First-principles data

gaseous FeCpH⁻ (quartet, anion of: (cyclopentadienyl)hydridoiron) was studied in ωB97X-D3(BJ), where its Hirshfeld charge on the Fe atom equals -0.17 e, its Hirshfeld charge on the cyclopentadienyl ligand equals -0.57 e, its Hirshfeld charge on the lone H on the central Fe equals -0.25 e, its Hirshfeld spin population on the Fe atom equals 2.91, its Hirshfeld spin population on the cyclopentadienyl ligand equals 0.08 and its Hirshfeld spin population on the lone H on the central Fe equals 0.02. Within ωB97X-D3(BJ), gaseous FeH (name: iron monohydride) is found to have a Hirshfeld charge on the Fe atom of 0.13 e, a Hirshfeld charge on the H atom of -0.13 e, a Hirshfeld spin population on the Fe atom of 2.99 and a Hirshfeld spin population on the H atom of 0.01. Within ωB97X-D3(BJ), gaseous Fe(dmbd)⁻ (sextet, anion of: (2,3-dimethylbutadiene)iron) (remark: a ground state's spin is unsure; the ion may have a lower form) is found to have a Hirshfeld charge on the Fe atom of -0.17 e, a Hirshfeld charge on the 2,3-dimethylbutadiene ligand of -0.84 e, a Hirshfeld spin population on the Fe atom of 4.51 and a Hirshfeld spin population on the 2,3-dimethylbutadiene ligand of 0.49. gaseous Fe(CO)4(NH3) (name: amminetetracarbonyliron) was studied in ωB97X-D3(BJ), where its Hirshfeld charge on the Fe atom equals -0.08 e, its least positive Hirshfeld charge on one carbonyl ligand equals -0.07 e, its most positive Hirshfeld charge on one carbonyl ligand equals 0.00 e and its Hirshfeld charge on the ammine ligand equals 0.30 e. Within ωB97X-D3(BJ), gaseous Fe(CO)2 (name: dicarbonyliron) is found to have a Hirshfeld charge on the Fe atom of 0.05 e, a Hirshfeld charge on each carbonyl ligand of -0.02 e, a Hirshfeld spin population on the Fe atom of 2.21 and a Hirshfeld spin population on each carbonyl ligand of -0.11. gaseous FeI(CO)3⁻ (triplet, anion of: tricarbonyliodoiron) was studied in ωB97X-D3(BJ) (remark: a ground state's spin is unsure), where its Hirshfeld charge on the Fe atom equals -0.10 e, its Hirshfeld charge on the I atom equals -0.43 e, its Hirshfeld charge on each carbonyl ligand equals -0.16 e, its Hirshfeld spin population on the Fe atom equals 1.95, its Hirshfeld spin population on the I atom equals 0.12 and its Hirshfeld spin population on each carbonyl ligand equals -0.03. Within ωB97X-D3(BJ), gaseous Fe(PF3)⁻ (quartet, anion of: (trifluorophosphine)iron) is found to have a Hirshfeld charge on the Fe atom of -0.62 e, a Hirshfeld charge on the trifluorophosphine ligand of -0.38 e, a Hirshfeld spin population on the Fe atom of 3.36 and a Hirshfeld spin population on the trifluorophosphine ligand of -0.36. gaseous Fe(PF3)⁺ (quartet, cation of: (trifluorophosphine)iron) was studied in ωB97X-D3(BJ), where its Hirshfeld charge on the Fe atom equals 0.67 e, its Hirshfeld charge on the trifluorophosphine ligand equals 0.33 e, its Hirshfeld spin population on the Fe atom equals 3.01 and its Hirshfeld spin population on the trifluorophosphine ligand equals -0.01.